A neutral hydrogen interstitial in Pb$_3$SnSe$_4$ (I4/mmm, #139) (32-atom cell, from the pure elements) was studied in GGA-PBEsol (remark: doubtful: it includes the strain energy of another functional's geometry), where its defect formation enthalpy ΔH$_f$ equals 1.03 eV.